Computed values

B1 lanthanum monoselenide, (110) slab, 8.5 Å thin film by GGA-PBEsol => electron work function 2.57 eV
Fe4Co (C2/c), (001) slab, 4.4 Å thin film by r²SCAN (remark: doubtful) => electron work function 4.57 eV
CoTe2 (cobalt ditelluride) (P-3m1), 2D slab, 2L by GGA-PBE => electron work function 4.75 eV
NiAgCu2 (I-4m2), (100) slab, 7.4 Å thin film by r²SCAN => electron work function 4.57 eV